Calculated properties

[r2SCAN meta-GGA] PoF4 (space group I41/amd): mean Bader charge (Po) = 2.84 e, mean Bader charge (F) = -0.71 e
[r2SCAN+rVV10] C7H10N6O8S (space group P-1): mean Bader charge (C) = 0.40 e, mean Bader charge (H) = 0.47 e, mean Bader charge (O) = -0.69 e, mean Bader charge (N) = -0.33 e, mean Bader charge (S) = -0.06 e
[r2SCAN+U] kieserite-type NiSeO4·H2O: mean Bader charge (Ni) = 1.43 e, mean Bader charge (H) = 0.65 e, mean Bader charge (Se) = 3.00 e, mean Bader charge (O) = -1.15 e
[r2SCAN meta-GGA] BaMg10Al2 (space group Fmmm): mean Bader charge (Ba) = 0.99 e, mean Bader charge (Al) = -2.54 e
[r2SCAN+rVV10] Rb3SbS4 (space group Pnma): mean Bader charge (Rb) = 0.83 e, mean Bader charge (Sb) = 1.63 e, mean Bader charge (S) = -1.03 e
[r2SCAN+rVV10] C20H30Cl2O2P2Pt (space group P-1): mean Bader charge (Pt) = 0.22 e, mean Bader charge (H) = 0.08 e, mean Bader charge (C) = -0.14 e, mean Bader charge (P) = 2.06 e, mean Bader charge (O) = -1.41 e, mean Bader charge (Cl) = -0.52 e
[r2SCAN meta-GGA] Mg4In3Ga2 (space group C2/m): mean Bader charge (Mg) = 1.46 e, mean Bader charge (In) = -0.94 e, mean Bader charge (Ga) = -1.52 e
[r2SCAN meta-GGA] ordered Sc3In0.5Al0.5 (space group P4/mmm): mean Bader charge (In) = -2.40 e, mean Bader charge (Al) = -2.40 e
[r2SCAN meta-GGA] Y2CuSb (space group Amm2): mean Bader charge (Y) = 1.56 e, mean Bader charge (Cu) = -1.38 e, mean Bader charge (Sb) = -1.74 e
[r2SCAN meta-GGA] Y2PtGe6 (space group Cmce): mean Bader charge (Y) = 1.69 e, mean Bader charge (Pt) = -1.31 e, mean Bader charge (Ge) = -0.34 e
[r2SCAN+rVV10] Cs4PtH6 (space group Im-3m): mean Bader charge (Cs) = 0.57 e, mean Bader charge (Pt) = 0.07 e, mean Bader charge (H) = -0.34 e
[r2SCAN meta-GGA] TiVRu2 (space group P4/mmm): mean Bader charge (Ti) = 1.45 e, mean Bader charge (V) = 1.09 e, mean Bader charge (Ru) = -1.27 e
[r2SCAN meta-GGA] MnRhZn6 (space group P-6m2): mean Bader charge (Mn) = 0.41 e, mean Bader charge (Rh) = -0.68 e, mean Bader charge (Zn) = 0.04 e
[r2SCAN+rVV10] C10H12Br4Cl2CuN2O (space group P-1): mean Bader charge (N) = -1.36 e, mean Bader charge (H) = 0.29 e, mean Bader charge (Cu) = 0.80 e, mean Bader charge (C) = 0.24 e, mean Bader charge (O) = -1.20 e, mean Bader charge (Br) = -0.58 e
[r2SCAN+U] Sr10CuFe4O20 (space group I4/m): mean Bader charge (Sr) = 1.60 e, mean Bader charge (Cu) = 1.31 e, mean Bader charge (Fe) = 1.94 e, mean Bader charge (O) = -1.25 e
[r2SCAN+U] A-site-ordered perovskite HoCu3Mn4O12: mean Bader charge (Ho) = 2.22 e, mean Bader charge (Cu) = 1.22 e, mean Bader charge (Mn) = 1.98 e, mean Bader charge (O) = -1.15 e
[r2SCAN meta-GGA] ScMn2Pd9 (space group P4/mmm): mean Bader charge (Sc) = 1.67 e, mean Bader charge (Mn) = 0.97 e, mean Bader charge (Pd) = -0.40 e
[r2SCAN+U] Sr4Fe3ReO12 (space group Im-3m): mean Bader charge (Sr) = 1.64 e, mean Bader charge (Fe) = 1.91 e, mean Bader charge (Re) = 3.08 e, mean Bader charge (O) = -1.28 e
[r2SCAN+rVV10] KPSe2S (space group Immm): mean Bader charge (K) = 0.84 e, mean Bader charge (P) = 0.84 e, mean Bader charge (Se) = -0.53 e, mean Bader charge (S) = -0.62 e
[r2SCAN meta-GGA] Cu2AuSn4 (space group R-3m): mean Bader charge (Cu) = -0.21 e, mean Bader charge (Au) = -0.85 e, mean Bader charge (Sn) = 0.32 e
[r2SCAN meta-GGA] KEuW2O8 (space group C2/c): mean Bader charge (K) = 0.89 e, mean Bader charge (Eu) = 2.21 e, mean Bader charge (W) = 3.08 e, mean Bader charge (O) = -1.16 e
[r2SCAN meta-GGA] UPuFeRu (space group F-43m): mean Bader charge (U) = 0.64 e, mean Bader charge (Pu) = 0.27 e, mean Bader charge (Fe) = -0.01 e, mean Bader charge (Ru) = -0.90 e
[r2SCAN meta-GGA] Zr3Ti2Zn3 (space group Immm): mean Bader charge (Zr) = 0.87 e, mean Bader charge (Ti) = 0.52 e, mean Bader charge (Zn) = -1.22 e
[r2SCAN meta-GGA] Y5Pt (space group C2/m): mean Bader charge (Y) = 0.55 e, mean Bader charge (Pt) = -2.76 e